DFT results

crystal; symmetry; system; method; remark; result
4H-SiC; P63mc; vanadium (V, which isn't a vacancy) on Si's site, 4H polytype, charge 0, spin 1/2, on the quasi-cubic site of Si, about Cs symmetry, nucleus: Si with 4 C at 1.88 to 1.90 Å, 3.13 Å from the atom with the most spin; PBEsol on HSE06 geometries; "a mean over unlike nuclei or directions; not a gapped ground state in this method"; net spin within the atom's Voronoi cell 0.003 electrons
reaction cyclo[CH2CH2CH2CH2CH2CH]* → cyclo[CH2CH2CH2CH2CHCH]* + H* on Mo/Si-terminated tetragonal MoSi2(110); -; -; rev-vdW-DF2; not checked against measurements; ΔE_rxn (species adsorbed separately) -0.14 eV
interstitial-type Na defect near the boundary of non-crystalline HfO2 on non-crystalline InGaZn4O7; -; 1.0 Å into the amorphous InGaZn4O7 from interface 2, bonded to 6 O + 1 Zn at charge +1; HSE; "one site in one model; shallow levels aren't counted; includes a wider rearrangement of the stack; the defect moves or rebonds away from this site"; stable charge q between the valence and conduction band edges of a-InGaZn4O7 1 e
AlN(0001), with three F for every four top Al atoms; -; "In atom (in C2H6In; bonded to 2 C, and to 2 F of the surface) of reacted InMe3 (split into C2H6In (on Al and F) and CH3 (on Al)), coverage 1.00 per nm²"; r2SCAN ΔSCF on r2SCAN+rVV10 geometries; "its lab check passed, but had no case like this; the slab has an unscreened polarization field; the slab's own field lowers the top's lines by roughly 0.55 eV against the substrate's; its calibration, in a metal, may not carry over; other products may be lower"; BE(In 3d5/2) relative to E_vac of the surface prior to adsorption (single-line experimental calibration) 451.85 eV